DFT results

## rhombohedral CaTb6PtI12(11-20) surface (space group R-3, No. 148)
r2SCAN+rVV10 results
adsorption energy of CO by the try's functional: -0.59 eV
length of the adsorbed CO's bond: 1.128 Å

## monoclinic AlRhF6(011) surface (space group P21/c, No. 14)
DFT-r2SCAN results
adsorption energy of CO by the try's functional: -2.53 eV
length of the adsorbed CO's bond: 1.125 Å

## AgPdF4 (space group C2/m), (100) surface
DFT-r2SCAN results
adsorption energy of CO by the try's functional: -0.52 eV
length of the adsorbed CO's bond: 1.124 Å

## rhombohedral NaAuSc6I12(11-20) surface (space group R-3, No. 148)
r2SCAN+rVV10 results
adsorption energy of CO by the try's functional: -0.78 eV
length of the adsorbed CO's bond: 1.127 Å